First-principles data

compound	symmetry	case	theory	remark	(001) out-of-plane strain [%]
CrCo₃	I4/mmm	-1% biaxial strain in the (001) plane	PBEsol	doubtful	1.025
NbPt₃	I4/mmm	+1.2% biaxial strain in the (001) plane	r2SCAN	-	-1.370
Fe₆GaGe	P4/mmm	+1.5% biaxial strain in the (001) plane	PBEsol	-	-2.167
Pd₃Ag₂	P4/mmm	-1% biaxial strain in the (001) plane	r2SCAN	-	1.404
PtZn₈	I4/mmm	-1% biaxial strain in the (001) plane	r2SCAN	-	1.372
ScCr2Ge2	I4/mmm	-0.5% biaxial strain in the (001) plane	r2SCAN	-	0.325
ScTi2Cr3	P4/mmm	+2.4% biaxial strain in the (001) plane	PBEsol	doubtful	-1.697
Ti₂Ru₄Ni₂Al₃Si	I4mm	-2% biaxial strain in the (001) plane	r2SCAN	-	1.322
Sc2ZrPd	P4/mmm	+0.5% biaxial strain in the (001) plane	r2SCAN	-	-0.610
MnFe₂Pt₂Pd₅	P4mm	-0.8% biaxial strain in the (001) plane	PBEsol	-	0.969
Cr₂FeGaN	P4/mmm	+2.4% biaxial strain in the (001) plane	PBEsol	-	-1.315
BeAg₂SnSe₄	I4̄2m	+2% biaxial strain in the (001) plane	r2SCAN	-	-2.276
AlMn	P4/mmm	-1.2% biaxial strain in the (001) plane	PBEsol	not the ground state	1.655
Rb2GeBr2I2	I4/mmm	-2% biaxial strain in the (001) plane	HSE06	-	0.948
FeIr₂Zn	P4/mmm	+3% biaxial strain in the (001) plane	PBEsol	-	-4.142
HfTi₅Sn₄	P4/m	-0.75% biaxial strain in the (001) plane	r2SCAN	-	0.925